| compound | space group | theory | result |
|---|---|---|---|
| orthorhombic AlZn₃Zr₂ | Fmmm, no. 69 | r²SCAN | permittivity at 633 nm (ε1) 3.1; permittivity at 633 nm (ε2) 17 |
| La3Ag6In5 | Immm | r²SCAN | volume 23.8 Å³/atom |
| tetragonal ZnAu₇Ca₂ | P4̄m2, no. 115 | r²SCAN | nearest neighbours (Au–Au) 2.68 Å; nearest neighbours (Au–Zn) 2.76 Å; nearest neighbours (Ca–Au) 3.08 Å |
| monoclinic CuTe₂Cl | P2₁/c, no. 14 | r²SCAN+rVV10 | electron mass within layers 0.97 m_e; electron density of states mass 0.73 m_e; effective density of conduction states at 300 K 1.6e+19 per cm³; distance to the next conduction band 0.34 eV; hole mass 1.4 m_e; hole mass within layers 1.5 m_e |
| tetragonal Pt₃Mg₅ | I4/mcm, no. 140 | r²SCAN | unscreened plasma energy of free electrons 4.96 eV; least unscreened plasma energy over polarisations 4.82 eV; lowest plasmon 8.83 eV; plasmonic quality −ε1/ε2 at 633 nm 0.86; sunlight absorbed by an opaque piece 30 %; daylight through a 10 nm film 35 % |
| orthorhombic PdSr₃As₄ | Immm, no. 71 | r²SCAN+rVV10 | wavelength (dip in reflectance) 480 nm; reflectance (dip in reflectance) 32 % |
| rhombohedral C₁₉H₉F₆O₃P | R3̄c, no. 167 | r²SCAN+rVV10 | electron mass (in the ab plane) 3.3 m_e; electron mass (along c) 13 m_e |
| triclinic PrRbHP₃O₁₀ | P1̄, no. 2 | r²SCAN | hole mass (at 6° from a) 4.7 m_e; hole mass (at 13° from the normal to the ab plane) 9.3 m_e; hole mass (at 6° from the normal to the ac plane) 26 m_e |
| orthorhombic NiCo₅Hf₆ | Immm, no. 71 | r²SCAN | site moments (Ni) -0.46 μB |
| CaIrInSn | Amm2 | r²SCAN | bulk modulus 81 GPa |
| monoclinic Sn₂Au₆Ag | C2/m, no. 12 | r²SCAN | formation energy 0.03 eV/atom |
| orthorhombic PtK₂Se₂ | Immm, no. 71 | r²SCAN+rVV10 | bulk over shear modulus 1.89; longitudinal sound speed 3.38 km/s; transverse sound speed 1.88 km/s; mean sound speed 2.09 km/s; Debye temperature 209 K; minimum lattice thermal conductivity 0.45 W/(m K) |
| tetragonal In₂ZnAg₉ | P4/mmm, no. 123 | r²SCAN | electrons per atom (filled shells, Ag 4d) 9.8; band centre from the Fermi level (filled shells, Ag 4d) -5.11 eV; electrons per atom (filled shells, Zn 3d) 10; band centre from the Fermi level (filled shells, Zn 3d) -7.71 eV; electrons per atom (filled shells, In 5s) 1.4; band centre from the Fermi level (filled shells, In 5s) -5.97 eV |
| La2CuFeO6 | P21/c | HSE | theoretical band gap 1.38 eV |
| monoclinic lanthanum scandium borate | C2/c, no. 15 | r²SCAN | electron mass (at 8° from [10−1]) 32 m_e; electron mass (at 17° from [101]) 44 m_e |
| orthorhombic InCa₃N₃ | Cmcm, no. 63 | r²SCAN shifted to the HSE06 gap | refractive index at long wavelengths 2.66; electronic permittivity 7.05; refractive index at 589 nm 2.99; birefringence at long wavelengths 0.683; birefringence at 589 nm 1.339; onset of direct absorption at 1 per μm 0.99 eV |